First-principles data

| formula | space group | theory | ω$_p$ [eV] | square root of the mean-square Fermi velocity [×10⁵ m/s] | product of resistivity and mean free path [×10⁻¹⁶ Ω m²] | minimum unscreened plasma frequency [eV] | ħω_p (max) [eV] | product of bulk resistivity and mean free path (ρ$_{0λ}$) along the optimal axis [×10⁻¹⁶ Ω m²] |
|---|---|---|---|---|---|---|---|---|
| Rh2Si2Tb | I4/mmm, No. 139 | r²SCAN | 4.38 | 5.29 | 15.3 | 3.79 | 5.36 | 10.9 |